Computed values

Within r2SCAN+rVV10, the band of the Hf-O stretch of OH bonded to Hf and Ti (mixed with the Hf-O stretch of O bonded to Hf and Ti; skeletal bend at Ti bonded to three Cl and two O; one mode per cell) at the reacting site after the step Hf-O-H* + TiCl4 → Hf-O-TiCl3* + HCl (earlier: HfCl4 binds at O-H and loses Cl as HCl, then H2O replaces the grafted group's Cl with OH, releasing HCl (three times)) on OH-terminated α-cristobalite SiO2(101) with 4.9 single Si-OH groups per nm² (1.6 nm² per periodic cell) (remark: such values missed their lab check in r2SCAN+rVV10; the product may have lower forms) is found to have a wave number (harmonic) of 553 1/cm.